With Boltzmann equation in r2SCAN+rVV10, we obtain for CdAlAsSe (space group R3m) a fraction of the phonon thermal conductivity carried by interband tunneling at 300 K (r2SCAN BTE) of 0.46 %, a max/min LTC anisotropy at 300 K (DFT-r2SCAN + BTE) of 1.39, a smallest eigenvalue of the κ_L tensor at 300 K (r2SCAN-BTE) of 9.02 W/mK, an average phonon linewidth-to-frequency ratio at 300 K from the Boltzmann transport equation with r2SCAN of 0.91 % and an isotropic average of the lattice thermal conductivity tensor at 300 K (Boltzmann transport, r2SCAN meta-GGA) of 11.36 W/mK.
Calculations on gold(III) oxide (space group Fdd2) (temperature: 300) with hybrid DFT (HSE06) yield a largest eigenvalue of the κ_l tensor at 300 K (HSE06 + BTE) of 61.62 W/mK, an orientation-averaged phonon thermal conductivity at 300 K excluding phonon-isotope scattering (BTE with the HSE06 hybrid functional) of 44.18 W/mK, a four-phonon scattering rate normalized to the total rate for heat-carrying phonons at 300 K (BTE at the HSE06 level) of 4.4 %, a phonon mean free path at which the normalized cumulative κ_L reaches 0.5 (BTE with HSE06, T = 300 K) of 154.8 nm, a κ_lat (a axis, 300 K, HSE06 BTE) of 61.62 W/mK and a phononic thermal conductivity κ_ph parallel to the crystallographic b axis at 300 K from the BTE at the HSE06 level of 47.60 W/mK.
With DFT (r2SCAN), we obtain for Ta3W4 (space group I4/mmm) a volume per atom of 16.7 Å³ per atom.
With DFT (r2SCAN), we obtain for the (4 1 1) Zr3Ni3Sb4 surface (space group I-43d) (spin-restricted) (remark: may be polar) a surface energy of 1.41 J/m2.
Calculations on YCr(BO3)2 (space group R-3) with DFT (r2SCAN) yield a modulus of rigidity of 78 GPa and a Young's modulus of elasticity of 204 GPa.
With r2SCAN+U, we obtain for the (01-12) surface of delafossite CuScO2 (space group R-3m) an E_vac − E_VBM of 5.20 eV.
Calculations on Sc2(CN2)3 (space group R-3c) with DFT (r2SCAN) yield an interband spacing to the next-higher band at the electron band edge of 0.19 eV, a closest approach in energy of the top valence band to the next lower band around the VBM of 0.00 eV, a hole effective mass in the lightest direction of 1.26 m₀, a hole effective mass in the heaviest direction of 4.82 m₀, a splitting between the spin-up and spin-down valence band maxima of 0.00 eV and a VB1–VB2 splitting at the VBM of 0.07 eV.
With DFT (r2SCAN), we obtain for magnesium diselenite (space group Pbcn) a ΔE_f of -1.42 eV per atom.
Calculations on Ag2ZnSnTe3Se (space group Cm) with r2SCAN+rVV10 yield a magnetic moment of 0.00 Bohr magnetons per atom.
With DFT (r2SCAN), we obtain for Ba3Ir (space group P6_3/mcm) a bulk modulus B of 9 GPa.
Calculations on Ca2P2Se6 (space group R-3) with r2SCAN+rVV10 yield a ΔE_f of -1.02 eV per atom.
In experiments on GdFe5 (P6/mmm), the saturation magnetisation is 0.45 T (CaCu5 type, 298 K). Calculations on CaCu5-type GdFe5 with DFT (r2SCAN) yield a maximum local magnetic moment of 7.41 Bohr magnetons, a μ_0M_s of 0.65 T, a Fermi-level spin polarization magnitude of 62 % and a lowest energy among non-FM spin configurations, referenced to FM of -92 meV per magnetic atom.